Calculations on SnGe3S2Se2 in R3m, no. 160 with r2SCAN (remark: doubtful: it relaxed to a cell whose proportions differ from the given one's by over 8%) yield an elastic constant C13 of 24.33 GPa, an elastic constant C33 of 19.43 GPa, an elastic constant C44 of 26.95 GPa, a Poisson's ratio (Hill average) of 0.241, a longitudinal speed of sound in a polycrystal of 3.287 km/s and a transverse speed of sound in a polycrystal of 1.920 km/s.

Calculations on γ-TiAl with r2SCAN yield an elastic constant C13 of 89.05 GPa, an elastic constant C33 of 184.0 GPa, an elastic constant C44 of 124.1 GPa, a Poisson's ratio (Hill average) of 0.238, a longitudinal speed of sound in a polycrystal of 7.616 km/s and a transverse speed of sound in a polycrystal of 4.465 km/s. When TiAl (γ, P4/mmm) is measured, the Poisson's ratio is 0.238.

Calculations on ZnGeN2 in R-3m, no. 166 with PBEsol yield an elastic constant C13 of 94.37 GPa, an elastic constant C33 of 421.1 GPa, an elastic constant C44 of 53.49 GPa, a Poisson's ratio (Hill average) of 0.298, a longitudinal speed of sound in a polycrystal of 6.938 km/s and a transverse speed of sound in a polycrystal of 3.721 km/s.

Calculations on Y2ZnFe3 in R-3m, no. 166 with PBEsol yield an elastic constant C13 of 72.52 GPa, an elastic constant C33 of 167.3 GPa, an elastic constant C44 of 35.25 GPa, a largest spin moment on one atom of 1.668 μB, a Poisson's ratio (Hill average) of 0.323 and a longitudinal speed of sound in a polycrystal of 4.774 km/s.

Calculations on Sc2C in R-3m, no. 166 with r2SCAN yield an elastic constant C13 of 27.11 GPa, an elastic constant C33 of 145.9 GPa, an elastic constant C44 of 28.89 GPa, a Poisson's ratio (Hill average) of 0.252, a longitudinal speed of sound in a polycrystal of 6.998 km/s and a transverse speed of sound in a polycrystal of 4.028 km/s.

Calculations on W2GaP in P4mm, no. 99 with PBEsol yield an elastic constant C13 of 130.1 GPa, an elastic constant C33 of 237.1 GPa, an elastic constant C44 of 173.3 GPa, a Poisson's ratio (Hill average) of 0.202, a longitudinal speed of sound in a polycrystal of 5.337 km/s and a transverse speed of sound in a polycrystal of 3.261 km/s.

With PBEsol, we obtain for TlCaRhI6 in P312, no. 149 an elastic constant C13 of 11.50 GPa, an elastic constant C33 of 17.08 GPa, an elastic constant C44 of 7.43 GPa, a Poisson's ratio (Hill average) of 0.357, a longitudinal speed of sound in a polycrystal of 2.074 km/s and a transverse speed of sound in a polycrystal of 0.978 km/s.

With HISS, we obtain for Pd2RhAl in P4/mmm, no. 123 an elastic constant C13 of 172.2 GPa, an elastic constant C33 of 265.2 GPa, an elastic constant C44 of 86.08 GPa, a Poisson's ratio (Hill average) of 0.361, a longitudinal speed of sound in a polycrystal of 5.306 km/s and a transverse speed of sound in a polycrystal of 2.476 km/s.

With PBEsol, we obtain for MnNi4Ga3 in R-3m, no. 166 an elastic constant C13 of 108.3 GPa, an elastic constant C33 of 308.0 GPa, an elastic constant C44 of 46.09 GPa, a largest spin moment on one atom of 3.333 μB, a Poisson's ratio (Hill average) of 0.374 and a longitudinal speed of sound in a polycrystal of 5.233 km/s.

With HSE06, we obtain for MgZn2P2 in P-3m1, no. 164 an elastic constant C13 of 34.79 GPa, an elastic constant C33 of 139.6 GPa, an elastic constant C44 of 30.50 GPa, a Poisson's ratio (Hill average) of 0.272, a longitudinal speed of sound in a polycrystal of 5.691 km/s and a transverse speed of sound in a polycrystal of 3.185 km/s.

Calculations on CoPd8 in I4/mmm, no. 139 with r2SCAN yield an elastic constant C13 of 153.2 GPa, an elastic constant C33 of 229.3 GPa, an elastic constant C44 of 86.16 GPa, a largest spin moment on one atom of 2.410 μB, a Poisson's ratio (Hill average) of 0.346 and a longitudinal speed of sound in a polycrystal of 4.779 km/s.

With PBEsol, we obtain for BeZn3STe3 in R3m, no. 160 an elastic constant C13 of 31.17 GPa, an elastic constant C33 of 109.8 GPa, an elastic constant C44 of 25.24 GPa, a Poisson's ratio (Hill average) of 0.284, a longitudinal speed of sound in a polycrystal of 4.255 km/s and a transverse speed of sound in a polycrystal of 2.336 km/s.

Calculations on Li2LaGaO4 in I-42m, no. 121 with PBEsol yield an elastic constant C13 of 82.02 GPa, an elastic constant C33 of 130.5 GPa, an elastic constant C44 of 47.24 GPa, a Poisson's ratio (Hill average) of 0.312, a longitudinal speed of sound in a polycrystal of 5.917 km/s and a transverse speed of sound in a polycrystal of 3.092 km/s.

With HSE06, we obtain for WAu2Ag in P4/mmm an elastic constant C13 of 139.3 GPa, an elastic constant C33 of 194.9 GPa, an elastic constant C44 of 59.50 GPa, a Poisson's ratio (Hill average) of 0.364, a longitudinal speed of sound in a polycrystal of 3.675 km/s and a transverse speed of sound in a polycrystal of 1.698 km/s.

With HSE06, we obtain for LaPd2Sn in R-3m, no. 166 an elastic constant C13 of 56.27 GPa, an elastic constant C33 of 84.50 GPa, an elastic constant C44 of 28.57 GPa, a Poisson's ratio (Hill average) of 0.324, a longitudinal speed of sound in a polycrystal of 3.743 km/s and a transverse speed of sound in a polycrystal of 1.909 km/s.

With PBEsol, we obtain for AgCuCdGeS4 in I-4, no. 82 an elastic constant C13 of 62.89 GPa, an elastic constant C33 of 86.74 GPa, an elastic constant C44 of 31.54 GPa, a Poisson's ratio (Hill average) of 0.358, a longitudinal speed of sound in a polycrystal of 4.627 km/s and a transverse speed of sound in a polycrystal of 2.176 km/s.

With rev-vdW-DF2, we obtain for IrTeBr in P3m1, no. 156 an elastic constant C13 of 20.95 GPa, an elastic constant C33 of 25.74 GPa, an elastic constant C44 of 12.11 GPa and a Poisson's ratio (Hill average) of 0.273.

Calculations on Mg3Zn3Se5Te in P3m1 with PBEsol yield an elastic constant C13 of 34.51 GPa, an elastic constant C33 of 90.71 GPa, an elastic constant C44 of 15.50 GPa, a Poisson's ratio (Hill average) of 0.339, a longitudinal speed of sound in a polycrystal of 4.223 km/s and a transverse speed of sound in a polycrystal of 2.085 km/s.

With PBEsol, we obtain for ZrCdGa2 in P4/mmm an elastic constant C13 of 66.43 GPa, an elastic constant C33 of 188.6 GPa, an elastic constant C44 of 52.19 GPa, a Poisson's ratio (Hill average) of 0.273, a longitudinal speed of sound in a polycrystal of 4.739 km/s and a transverse speed of sound in a polycrystal of 2.647 km/s.

Calculations on AlNbPt2 in P4/mmm, no. 123 with LDA yield an elastic constant C13 of 220.4 GPa, an elastic constant C33 of 307.4 GPa, an elastic constant C44 of 139.2 GPa, a Poisson's ratio (Hill average) of 0.342, a longitudinal speed of sound in a polycrystal of 4.983 km/s and a transverse speed of sound in a polycrystal of 2.444 km/s.

Calculations on TaSnSe2 in P-6m2 with HSE06 yield an elastic constant C13 of 18.95 GPa, an elastic constant C33 of 163.1 GPa, an elastic constant C44 of 8.42 GPa and a Poisson's ratio (Hill average) of 0.324.

Calculations on K2TeCl4I2 in I4/m with PBEsol yield an elastic constant C13 of 8.75 GPa, an elastic constant C33 of 18.20 GPa, an elastic constant C44 of 6.36 GPa, a Poisson's ratio (Hill average) of 0.293, a longitudinal speed of sound in a polycrystal of 2.130 km/s and a transverse speed of sound in a polycrystal of 1.153 km/s.

With GFN1-xTB (tight binding), we obtain for TiSi3C4 in P3m1, no. 156 an elastic constant C13 of 97.54 GPa, an elastic constant C33 of 337.1 GPa, an elastic constant C44 of 61.66 GPa, a Poisson's ratio (Hill average) of 0.292, a longitudinal speed of sound in a polycrystal of 9.698 km/s and a transverse speed of sound in a polycrystal of 5.255 km/s.

Calculations on Al2CO in R-3m, no. 166 with PBEsol yield an elastic constant C13 of 84.76 GPa, an elastic constant C33 of 406.4 GPa, an elastic constant C44 of 108.2 GPa, a Poisson's ratio (Hill average) of 0.229, a longitudinal speed of sound in a polycrystal of 10.35 km/s and a transverse speed of sound in a polycrystal of 6.135 km/s.